First-principles data

Zr segregated to the coincidence interface between Mo(110) and TiN(001), energetically preferred site, 0.84 nm² of interface per solute atom, 12:10 surface cells matched at 26.2°, mismatch strain of -1.9% and -4.1% taken up by TiN by r²SCAN (remark: an idealized interface, with no sites tried inside the TiN) => minimum Zr-N distance from the solute 2.27 Å, minimum Zr-Mo distance from the solute 2.63 Å, minimum Zr-Ti distance from the solute 2.90 Å, Bader charge of solute Zr 1.27 e, atomic volume of the Zr solute (Voronoi) 18.0 Å^3